{"compound": "CoNi₂GeSi₂", "space_group": "Pm", "system": "+3% (001) biaxial strain, out-of-plane dimension fixed", "method": "DFT-PBEsol", "calculated band gap [eV]": 0.00}
{"compound": "K₅Sr₂Bi₃", "space_group": "I4/mmm", "method": "PET-OMat-S (machine-learned potential)", "volume [Å³/atom]": 45.4}
{"compound": "delta-WC", "system": "applied [11̄00]–[112̄0] shear of +2.4%", "method": "SCAN", "density of states within about 0.2 eV of the Fermi level [states/eV per atom]": 0.135, "energy relative to the unstrained cell [meV/atom]": 4.372, "shear stress [GPa]": 5.685}
{"compound": "Na₂SrV₄O₁₂", "space_group": "P4/nbm", "system": "uniaxial strain ∥ [110]: +3%", "method": "DFT-PBE", "calculated smallest direct gap [eV]": 2.986}